DFT results

La2Cu2O5 [P42/m] was studied in r2SCAN+U, where its size of the Cu NMR quadrupolar coupling CQ equals 17.1 MHz and its position of the highest-frequency peak in the copper NQR spectrum equals 8.56 MHz.
Within r2SCAN, BaCo6Ga12 [R-3m] is found to have a size of the Co NMR quadrupolar coupling CQ of 6.59 MHz and a position of the highest-frequency peak in the cobalt NQR spectrum of 1.35 MHz.
BaSc2Sn2O [P4/mmm] was studied in r2SCAN, where its size of the O NMR quadrupolar coupling CQ equals 1.04 MHz and its position of the highest-frequency peak in the oxygen NQR spectrum equals 0.313 MHz.
Within r2SCAN, BaLaBiO4 [Imma] is found to have a size of the La NMR quadrupolar coupling CQ of 111 MHz, a position of the highest-frequency peak in the lanthanum NQR spectrum of 23.8 MHz, an electric field gradient (EFG) Vzz at bismuth nuclei of -7.58 ×10²¹ V/m², a bismuth electric field gradient (EFG) asymmetry parameter of 0.85, a size of the Bi NMR quadrupolar coupling CQ of 77.3 MHz and a position of the highest-frequency peak in the bismuth NQR spectrum of 12.1 MHz.
ZnTiSb2O6 [Pm] was studied in r2SCAN, where its size of the Ti NMR quadrupolar coupling CQ equals 24.8 MHz and its position of the highest-frequency peak in the titanium NQR spectrum equals 5.32 MHz.
Within r2SCAN, Mg2Ni3Sb [R-3m] is found to have a size of the Ni NMR quadrupolar coupling CQ of 15.3 MHz, a position of the highest-frequency peak in the nickel NQR spectrum of 8.30 MHz, an electric field gradient (EFG) Vzz at antimony nuclei of -11.6 ×10²¹ V/m², an antimony electric field gradient (EFG) asymmetry parameter of 0.00, a size of the Sb NMR quadrupolar coupling CQ of 153 MHz and a position of the highest-frequency peak in the antimony NQR spectrum of 45.8 MHz.
Ru2GaAl [P4/mmm] was studied in r2SCAN, where its size of the Ga NMR quadrupolar coupling CQ equals 1.85 MHz, its position of the highest-frequency peak in the gallium NQR spectrum equals 0.924 MHz, its electric field gradient (EFG) Vzz at aluminum nuclei equals 0.19 ×10²¹ V/m², its aluminum electric field gradient (EFG) asymmetry parameter equals 0.00, its size of the Al NMR quadrupolar coupling CQ equals 0.691 MHz and its position of the highest-frequency peak in the aluminum NQR spectrum equals 0.207 MHz.
La3Al2VO9 [C2/m] was studied in r2SCAN+U, where its size of the V NMR quadrupolar coupling CQ equals 9.84 MHz and its position of the highest-frequency peak in the vanadium NQR spectrum equals 2.11 MHz.